## the reaction SiF2I2* → SiF2I* + I* on Si-terminated C54-TiSi2(111)
harmonic transition-state theory on r²SCAN+rVV10//rev-vdW-DF2 results
remark: the same calculation in rev-vdW-DF2 missed its lab check on barriers
log10(k<sub>f</sub>/s⁻¹) at 200 °C: 10.0
log10(k<sub>f</sub>/s⁻¹) at 300 °C: 10.5
log10(k<sub>f</sub>/s⁻¹) at 400 °C: 10.8
log10 of the reverse rate constant in s⁻¹ at 300 °C, per site at unit coverages: 1.1
log10 of the reactive uptake coefficient per gas-surface collision at T = 300 °C: -2.8

## the reaction CH3C(CH2)O* + O* → CH3C(CH)O* + OH* on Ru(0001)
harmonic transition-state theory on optB88-vdW//rev-vdW-DF2 results
remark: the same calculation in rev-vdW-DF2 missed its lab check on barriers
log10 k<sub>fwd</sub> (s⁻¹ per site, unit coverages) at 200 °C: 1.0
log10 k<sub>fwd</sub> (s⁻¹ per site, unit coverages) at 300 °C: 3.3
log10 k<sub>fwd</sub> (s⁻¹ per site, unit coverages) at 400 °C: 4.9
log10 of the reverse rate constant in s⁻¹ at 300 °C, per site at unit coverages: 5.2